At the r2SCAN level, a Re_{Al} center in ordered Ga0.75Al0.25P [P-43m, cubic] (ordered phase of the alloy) shows a net atomic charge of Re from Bader analysis, defect charge state +2 of 0.73 e, a net atomic charge of Re from Bader analysis, defect charge state +1 of 0.65 e, a net atomic charge of Re from Bader analysis, defect charge state 0 of 0.56 e and a net atomic charge of Re from Bader analysis, defect charge state -1 of 0.46 e.
At the ωB97X-D3(BJ) level, gas-phase SiH4 addition to MoO2(acac)2 forming Mo(SiH3O)(acac)2(OH) (acac: acetylacetonate) shows a ΔS_rxn at 298 K and 1 bar of -122.4 J/(mol K) and a zero-point energy difference (products minus reactants) of 14.0 kJ/mol.
According to r²SCAN ΔSCF, the nearest metal to an H on metal at an O vacancy holding one H (charge -1; with two electrons trapped on metals) in amorphous In-Ga-Zn oxide (In:Ga:Zn = 2:1:3) (remark: not checked against measurements; a learned potential made the glass; without the cell's charged background, about 0.2 eV higher per unit of positive charge; most sites may ionize in a larger cell; some sites aren't minima in HSE06; some sites include a lasting rearrangement of the glass; most sites are probably less stable than at charge +1) has an In 3d core-level binding energy shift relative to the In average in the defect-free film, averaged over the 3 sites bonded to 4 O and 1 H of -0.03 eV, an In 3d core-level binding energy shift relative to the In average in the defect-free film, averaged over the 5 sites bonded to 5 O and 1 H of -0.22 eV, a Zn 2p core-level shift (CLS) averaged over 11 Zn sites and referenced to the mean Zn binding energy in the defect-free film of 0.21 eV, a minimum Zn 2p core-level binding-energy shift over 11 Zn sites (relative to the Zn mean in the defect-free film) of -0.12 eV, a Zn 2p core-level binding energy shift relative to the Zn average in the defect-free film (maximum over 11 sites where the atom is Zn) of 0.60 eV and a Zn 2p core-level binding energy shift relative to the Zn average in the defect-free film, averaged over the 8 sites bonded to 3 O and 1 H of 0.30 eV.
At the DD-PBE0 on HSE06 geometries level, the Ca_{Ga}–Li_{Ga} center in β-Ga2O3 (charge -2, spin 1/2, on the Ga site with 4 O at a mean 1.84 Å and the Ga site with 6 O at a mean 2.00 Å, about C1 symmetry, nucleus: Ga with 6 O at 1.84 to 2.12 Å, 4.14 Å from the atom with the most spin) (remark: the isotropic part lacks core polarization) shows a ⁶⁹Ga isotropic hyperfine coupling of -6.31 MHz and an anisotropic part (A∥ − a_iso)/2 of the ⁶⁹Ga hyperfine interaction of 0.50 MHz.